Computed values

O vacancy with added Cl near the amorphous SiO2/amorphous InGaZnO4 interface (1.3 angstroms inside the InGaZnO4 (amorphous) from interface 1) was studied in hybrid DFT (HSE06) (remark: one site in one model; not checked against measurements), where its E_b(Cl) at constant q = +1 (vs. free Cl atom, E_b > 0 means bound) equals 3.92 eV.
Within HISS, O vacancy with added Cl near the amorphous Al2O3/amorphous InGaZnO4 interface (0.2 angstroms inside the InGaZnO4 (amorphous) from interface 1) (remark: one site in one model; a lower structure may be missing; not checked against measurements) is found to have an E_b(Cl) at E_F = E_V of a-InGaZnO4 (vs. free Cl atom, E_b > 0 means bound) of -0.30 eV and an E_bind of Cl (isolated-atom reference, positive = stable against loss of the atom), E_F at mid-gap of amorphous InGaZnO4 of 1.48 eV.
Within hybrid DFT (HSE06), O vacancy with added Cl near the amorphous HfO2/amorphous In2O3 interface (0.6 angstroms inside the In2O3 (amorphous) from interface 1) (remark: one site in one model; not checked against measurements) is found to have an E_b(Cl) at constant q = +1 (vs. free Cl atom, E_b > 0 means bound) of 3.23 eV.